{"formula": "a single Cl adatom on Cu(111)", "xc": "r2SCAN+rVV10", "d_min(adatom–Cu) at the saddle point of the lowest-energy hopping path [Å]": 2.30, "adatom height at the transition state of the easiest hop, relative to the clean surface's outermost atom [Å]": 1.95, "net Bader charge at the saddle point of the lowest-energy hopping path [e]": -0.55, "size of the adatom's Hirshfeld spin moment at the activated state of the easiest hop [μB]": 0.00}
{"formula": "indium monophosphide", "sg": "#216", "case": "under a constant hydrostatic pressure of 8 GPa, in shear on (111) along [11-2], other stresses relaxed, stress and strain counted from the hydrostatic state", "xc": "DFT-r2SCAN", "ΔH_strain at 1.4% shear strain [meV per atom]": 0.3, "ΔH_strain at 3.5% shear strain [meV per atom]": 2.1, "ΔH_strain at 7% shear strain [meV per atom]": 8.0, "ΔH_strain at 10.5% shear strain [meV per atom]": 17.0, "ΔH_strain at 14% shear strain [meV per atom]": 28.7, "ΔH_strain at 17.5% shear strain [meV per atom]": 42.2}
{"formula": "electron-induced heterolytic dissociation GaH(NH3) → GaH⁻ + NH3⁺ in the gas phase", "xc": "B2GP-PLYP-D3(BJ)//ωB97X-D3(BJ)", "remark": "not checked against measurements", "thermochemical onset at 0 K [eV]": 10.38}
{"formula": "bare monoclinic HfO2(001)", "case": "ordered monolayer of the amine C10H6F17N (R-NH2 → RNH2*, R = 1H,1H,2H,2H-perfluorodecyl), 2.53 molecules per nm², 2 per cell", "xc": "rev-vdW-DF2", "remark": "this kind of calculation missed its lab check; such changes were mostly too negative; includes a rearrangement of the surface", "coating-induced vacuum level shift without band bending [eV]": -0.76}
{"formula": "amorphous In-Ga-Zn oxide (In:Ga:Zn = 1:3:6)", "case": "Zn atom (bonded to 4 O; 3.77 Å from the defect) at an O vacancy holding one H (charge -1; as H on metal; the missing O was bonded to 1 In, 2 Ga and 1 Zn; nearest metals Ga at 1.7 Å, Ga at 1.7 Å, Zn at 1.9 Å, In at 2.6 Å and Ga at 3.2 Å)", "xc": "DFT-r2SCAN", "remark": "such values missed their lab check; a learned potential made the glass; metals trap two of the electrons, and in HSE06 such forms are almost never as stable as charge +1", "C_Q (e²qQ/h) of ⁶⁷Zn [MHz]": 19.8, "EFG asymmetry parameter η": 0.86}
{"formula": "isolated neutral V–Cd atom pair", "case": "lowest electronic state found, spin-unrestricted", "xc": "scalar-relativistic r2SCAN", "twice the total spin projection (2S_z) at 1.3 Å": 5, "twice the total spin projection (2S_z) at 1.4 Å": 5, "twice the total spin projection (2S_z) at 1.5 Å": 5, "twice the total spin projection (2S_z) at 1.6 Å": 5, "twice the total spin projection (2S_z) at 1.8 Å": 5, "twice the total spin projection (2S_z) at 2 Å": 5}
{"formula": "isolated slab of 6 cation layers cleaved from bulk brookite TiO2 parallel to (100)", "case": "indexed on a 9.2 × 5.4 × 5.1 Å cell, with 1 NH3 taken up on each face per 28 Å² cell", "xc": "HSE06 on r2SCAN+rVV10 geometries", "remark": "not checked against measurements; sensitive to the arrangement of H; the k-mesh can miss a band edge", "ionization energy averaged over both surfaces [eV]": 6.92, "Eea averaged over the two sides [eV]": 3.05, "theoretical band-gap energy (counting any surface states) [eV]": 3.9}
{"formula": "CoCl2 (10-14)", "case": "reaction Co* + 2 Cl* + H(Me2amd)(g) → Co vacancy + CoCl(Me2amd)(g) + HCl(g) (Me2amd = N,N'-dimethylacetamidinate) at a top Co atom (originally bonded to 5 Cl), 1.49 nm² cell", "xc": "ωB97M-V//r2SCAN+rVV10", "remark": "r2SCAN+rVV10 missed its lab check on which materials etch", "ΔE_rxn per atom removed (overall reaction) [eV]": 3.23}
{"formula": "wurtzite CoO(0001) with 5.7 bridging OH per nm² (a model of cobalt's native oxide)", "case": "reaction HfCp(OMe)3 → Hf(C5H5)(OMe)2* + OMe* (HfCp(OMe)3 = (cyclopentadienyl)trimethoxohafnium), 1.40 nm² cell", "xc": "r2SCAN+rVV10", "remark": "other bonds change too; the saddle may be that of another motion", "dTS(Hf–O) of the bond formed in the reaction [Å]": 1.88, "dTS(O–Co) of the bond formed in the reaction [Å]": 1.87, "Hf–O separation at the saddle point for the bond that breaks [Å]": 4.34, "lower bound on the magnitude of the imaginary vibrational frequency at the transition state [cm⁻¹]": 56}
{"formula": "aqueous oxidation of the Si-H bond of SiH-H on an edge of a ten-atom cage cut from silicon and capped with H, as on a (100) face (a cluster model of silicon) by H2O2", "case": "3 further explicit waters, etchant at 1 mol/L, multistep oxidation", "xc": "PBE0-D3(BJ)/SMD//B3LYP-D4", "remark": "this method missed its lab check", "ΔG of the reactant complex vs. separated reactants (25 °C) [kJ mol⁻¹]": 28.5, "ΔGIM relative to the sum of the isolated reactants (adduct intermediate, T = 25 °C) [kJ mol⁻¹]": 96.3, "ΔG(isolated reactants → TS2) at 25 °C (H-O forms while Si-H and O-O break in TS2) [kJ mol⁻¹]": 123.1, "relative free energy of the product complex (PC) at 25 °C, with the sum of the isolated reactants set to zero [kJ mol⁻¹]": -389.2}
{"formula": "the gas-phase reaction TiCp(NEt2)3 → TiCp(NEt2)2 + NEt2", "xc": "a collision-limit estimate on ωB97M(2)//PBE0-D3(BJ)", "remark": "not checked against measurements", "upper-bound log10 k(p→∞) at 200 °C, with k in s⁻¹": -9.2, "upper-bound log10 k(p→∞) at 300 °C, with k in s⁻¹": -3.9, "upper-bound log10 k(p→∞) at 400 °C, with k in s⁻¹": -0.2}
{"formula": "CH3CH* → CH2CH* + H* on the Si-terminated TaSi2(10-12) surface", "xc": "rev-vdW-DF2", "length of the breaking C-H bond in the transition state [Å]": 1.58, "rigid-slab imaginary frequency at the first-order saddle point, given as a positive number [cm⁻¹]": 753, "net adsorbate charge at the transition state from Bader analysis [e]": -1.14, "ZPE(TS) − ZPE(reactant state) [eV]": -0.12}
{"formula": "2L-PtSe2 (antiparallel, AbC AcB → AbC BaC sliding)", "case": "at +2% biaxial strain, sites lettered from the bottom, anions in capitals", "xc": "r2SCAN+rVV10", "remark": "not checked against measurements", "lattice constant (fixed at the monolayer value under this strain) [Å]": 3.761, "change in the electrostatic potential step (top vacuum minus bottom vacuum) [mV]": -167.4, "2D ferroelectric polarization (half the magnitude of the out-of-plane dipole change per area on switching) [pC/m]": 0.741, "interlayer binding energy per unit area [meV/Å^2]": 20.74, "E_barrier for interlayer sliding [meV per unit cell]": 28.46, "sliding energy barrier per unit area [meV/Å^2]": 2.324}
{"formula": "(101) surface of α-cristobalite SiO2 with a single-silanol density of 4.9 nm⁻²", "case": "etch step (*O)3ZrF + HF(g) → (*O)2ZrF2···*OH (HF adding across the Zr-O back bond; Zr in place of the reacting Si atom), 1.63 nm² cell", "xc": "r2SCAN+rVV10", "remark": "not checked against measurements", "ΔE_rxn from isolated reactants to product [eV]": -0.95, "energy of reaction from isolated reactants to product at the most favorable site sampled [eV]": -1.39}
{"formula": "cyclo[CH(O)CH2CH2CHCHCH]* → chd* + O* on Ru(0001)", "case": "chd: 1,3-cyclohexadiene", "xc": "rev-vdW-DF2", "remark": "not checked against measurements", "ΔE_rxn (species adsorbed separately) [eV]": -0.85}
{"formula": "ligand dissociation over Si-terminated CoSi2(111) (*Co(CH3N(CH2)CH2CH2N(CH3)CH3) → *Co + *CH3N(CH2)CH2CH2N(CH3)CH3)", "xc": "optB88-vdW//rev-vdW-DF2", "remark": "the same calculation in rev-vdW-DF2 missed its lab check", "activation barrier relative to the adsorbed reactant [eV]": 0.92}
{"formula": "clean, atomically flat CsCl-type IrAl(110) surface", "case": "101 Å² surface cell", "xc": "r2SCAN + Boltzmann transport", "remark": "this method missed its lab check on pure metals", "complement of the specularity parameter, 1 - p (0 for specular scattering)": 0.248, "dρ/d(1/t) per surface in the thick-film limit, averaged over transport directions [μΩ cm nm]": 10.79, "excess resistivity × film thickness per surface, thick-film limit, for current flow along [001] [μΩ cm nm]": 1.54, "excess resistivity × film thickness per surface, thick-film limit, for current flow along [1-10] [μΩ cm nm]": 19.76, "pre-relaxation diffuseness 1 - p of electron scattering (0 if perfectly specular)": 0.254, "dρ/d(1/t) per surface in the thick-film limit for specularity parameter p = 0 [μΩ cm nm]": 43.45}
{"formula": "diamond cubic elemental silicon", "case": "defect pair of the F interstitial and a substitutional Sn atom, charge 0, spin 1/2, about Cs symmetry, nucleus: Si with 3 Si at 2.33 to 2.34 Å and 1 Sn at 2.51 Å, 2.51 Å from the atom with the most spin, mean of 2 alike", "xc": "DFT-HSE06", "remark": "this charge is never the stable one; probably depends on the cell's size; the isotropic part lacks core polarization", "Fermi-contact hyperfine coupling a for silicon-29 [MHz]": -38.6, "axial component b of the ²⁹Si hyperfine tensor (A∥ = a + 2b) [MHz]": -2.85}
{"formula": "the gas-phase dissociative electron attachment e⁻ + CH2NH2 → NH2⁻ + CH2", "case": "parent molecule: aminomethyl radical", "xc": "PBE0-D3(BJ)//ωB97X-D3(BJ)", "remark": "not checked against measurements", "thermochemical onset at 0 K [eV]": 3.83}
{"formula": "ZrCl4 + SiH2Cl2 → Zr(SiHCl2)Cl3 + HCl (silylation, gas phase)", "xc": "r2SCAN-D4//ωB97X-D3(BJ)", "remark": "not checked against measurements; the saddle lies below the separated products", "Δ‡H at 298 K (singlet PES, referenced to separated reactants) [kJ mol⁻¹]": 178.5}
{"formula": "a-In–Ga–Zn–O with cation ratio In:Ga:Zn = 1:3:2", "case": "In atom (bonded to 4 O and 1 H; to 5 O without the defect; 1.98 Å from the defect) at an O vacancy holding one H (charge +1; as H on metal; the missing O was bonded to 2 In, 1 Ga and 1 Zn; nearest metals Ga at 1.7 Å, In at 2.1 Å, In at 2.6 Å, Zn at 2.6 Å and Ga at 3.7 Å)", "xc": "DFT-r2SCAN", "remark": "not checked against measurements; a learned potential made the glass; without the cell's charged background, about 0.2 eV higher per unit of positive charge; with the core hole its sign may differ", "In 1s BE shift (initial state only) vs. mean In BE of the defect-free film [eV]": 0.85, "In 1s binding energy shift in the initial-state approximation, relative to the same atom without the defect [eV]": 0.53}
{"formula": "β-Si3N4(0001) termination carrying 6.0 NH2 + 6.0 NH per nm²", "case": "surface N atom (bonded to 2 Si, and to Hf of the adsorbate; 1.5 Å below the adsorbate-free surface's top heavy atom) beside the adsorbed product of the step Hf-N-H* + BCl3 → Hf-N-BCl2* + HCl (earlier: HfCl4 binds at N-H and loses Cl as HCl, then NH3 replaces the grafted group's Cl with NH2, releasing HCl (three times)), coverage 0.67 per nm²", "xc": "HSE06 ΔSCF on r2SCAN+rVV10 geometries", "remark": "its lab check passed, but had no case like this; the product may have lower forms", "N 1s BE (vs. E_vac of the adsorbate-free surface, one-point calibration to experiment) [eV]": 399.55, "ΔEB(N 1s) relative to the substrate line [eV]": -0.89}
{"formula": "reaction Al(EtCp)(CH3)2* → Al(CH3)2* + (EtCp)* on Al/Co-terminated CoAl(110)", "xc": "rev-vdW-DF2", "remark": "this method missed its lab check; only an estimate, as no saddle converged", "activation barrier relative to the adsorbed reactant [eV]": 0.26, "ETS − E(gas-phase reactant) [eV]": -2.42}
{"formula": "bare AlN(10-10)", "case": "intact adsorbed NF3, coverage 1.08 per nm²", "xc": "r2SCAN on r2SCAN+rVV10 geometries", "remark": "at best metastable, as a reacted form is lower", "adsorption-induced vacuum level shift ΔE_vac (relative to the surface without adsorbate) [eV]": -0.38}